Computed values

We ran rev-vdW-DF2 on the reaction Si2H6* → 2 SiH3* on Si-terminated MnP-type RhSi(011) (axes b < a < c) precovered with 12.6 Si per nm² (1.58 nm² cell) (remark: this method missed its lab check on clean surfaces' barriers; the search may have missed a lower arrangement of the layer; the clean surface was searched harder than the layer; it binds differently on the clean surface; the clean surface's value is doubtful) and found that its change in apparent activation energy relative to the clean surface, both measured from the gas phase is 0.58 eV.
When the reaction SiHCl3* → SiCl3* + H* on Si-terminated PtSi(011) (axes b < a < c) precovered with 3.8 CH2CHCH2 per nm² (1.58 nm² cell) is calculated with rev-vdW-DF2 (remark: this method missed its lab check on clean surfaces' barriers; the barrier may be too high, as the path starts above the reactants' lowest state; it binds differently on the clean surface), the change in apparent activation energy relative to the clean surface, both measured from the gas phase is 0.61 eV.
When the reaction Rh(MeCp)(chd)* + O* → Rh(MeCp)* + cyclo[CH(O)CHCH2CH2CHCH]* on Rh(211) precovered with 7.9 O per nm² (1.78 nm² cell, chd: 1,3-cyclohexadiene) is calculated with rev-vdW-DF2 (remark: this method missed its lab check on clean surfaces' barriers; the layer rearranges into a higher form than its reference, and a lower one may exist; the barrier may be too low, as DFT didn't follow the whole path; an earlier saddle may be higher; it binds differently on the clean surface; the clean surface's cell may differ in width), the change in apparent activation energy relative to the clean surface, both measured from the gas phase is 2.32 eV.
When the reaction H2* → 2 H* on Al/Co-terminated CoAl(110) precovered with 14.3 Al per nm² (0.91 nm² cell) is calculated with r2SCAN+rVV10//rev-vdW-DF2 (remark: the same calculation in rev-vdW-DF2 missed its lab check on clean surfaces' barriers; the slab's lower magnetic state isn't used; the clean surface's value is doubtful; it binds differently on the clean surface), the change in apparent activation energy relative to the clean surface, both measured from the gas phase is 0.61 eV.
We ran rev-vdW-DF2 on the elementary step CHCCHCC* → CHCC* + CHC* over the Al/Ir termination of IrAl(110) after deposition of 15.6 Al atoms per nm² (1.02 nm² cell) (remark: this method missed its lab check on clean surfaces' barriers; the barrier may be too high, as the path starts above the reactants' lowest state; the surface itself rearranges) and found that its change in apparent activation energy relative to the clean surface, both measured from the gas phase is -0.25 eV.
When the reaction H2O* → OH* + H* on Ir(111) precovered with 7.8 CO per nm² (1.03 nm² cell) is calculated with rev-vdW-DF2 (remark: this method missed its lab check on clean surfaces' barriers; the layer rearranges into a higher form than its reference, and a lower one may exist; it binds differently on the clean surface), the change in apparent activation energy relative to the clean surface, both measured from the gas phase is 0.32 eV.
When the reaction AlH(CH3)2* → Al(CH3)2* + H* on Al/Ni-terminated NiAl(110) precovered with 2.4 (Cp) per nm² (1.64 nm² cell) is calculated with r2SCAN+rVV10//rev-vdW-DF2 (remark: the same calculation in rev-vdW-DF2 missed its lab check on clean surfaces' barriers; the layer rearranges into a higher form than its reference, and a lower one may exist; the search may have missed a lower arrangement of the layer; the clean surface's cell may differ in width), the change in apparent activation energy relative to the clean surface, both measured from the gas phase is 0.10 eV.
We ran optB88-vdW//rev-vdW-DF2 on the reaction NbBr5* → NbBr4* + Br* on Si-terminated NbSi2(10-12) precovered with 6.5 CH3 per nm² (1.53 nm² cell) (remark: the same calculation in rev-vdW-DF2 missed its lab check on clean surfaces' barriers; the barrier may be far too high, as the path may not begin at the reactant's lowest pose; the surface itself rearranges; the layer rearranges into a higher form than its reference, and a lower one may exist; may include a further rebuilding of the surface; only an estimate, as no saddle converged; it binds differently on the clean surface) and found that its change in apparent activation energy relative to the clean surface, both measured from the gas phase is 2.52 eV.
When the reaction MoF6* + B* → MoF5* + BF* on Mo(321) precovered with 16.2 B per nm² (1.11 nm² cell) is calculated with optB88-vdW//rev-vdW-DF2 (remark: the same calculation in rev-vdW-DF2 missed its lab check on clean surfaces' barriers; the search may have missed a lower arrangement of the layer; the clean surface's value is doubtful; it binds differently on the clean surface), the change in apparent activation energy relative to the clean surface, both measured from the gas phase is 1.69 eV.
When the reaction AlCl3* → AlCl2* + Cl* on Al/Sc-terminated Al3Sc(111) precovered with 3.0 (Cp) per nm² (2.03 nm² cell) is calculated with rev-vdW-DF2 (remark: this method missed its lab check on clean surfaces' barriers; the saddle has no imaginary mode on a rigid slab; the surface itself rearranges; may include a further rebuilding of the surface; the clean surface's cell may differ in width), the change in apparent activation energy relative to the clean surface, both measured from the gas phase is 0.62 eV.
When the reaction Co(iPr-amd)2* → Co(CH3CH(CH3)NC(CH2)NCH(CH3)CH3)(iPr-amd)* + H* on Si-terminated CoSi2(111) precovered with 16.1 Si per nm² (1.49 nm² cell, iPr-amd: N,N'-diisopropylacetamidinate) is calculated with rev-vdW-DF2 (remark: this method missed its lab check on clean surfaces' barriers; the clean surface was searched harder than the layer; it binds differently on the clean surface), the change in apparent activation energy relative to the clean surface, both measured from the gas phase is 1.42 eV.
We ran r2SCAN+rVV10//rev-vdW-DF2 on bond scission in Al(CH3)3* to give Al(CH3)2* and CH3* on the RhAl(110) slab terminated by Al and Rh and precovered with rhodium at 15.8 atoms/nm² (1.01 nm² cell) (remark: the same calculation in rev-vdW-DF2 missed its lab check on clean surfaces' barriers; only an estimate, as no saddle converged; the clean surface's value is doubtful; further bonds break past the saddle) and found that its change in apparent activation energy relative to the clean surface, both measured from the gas phase is -0.99 eV.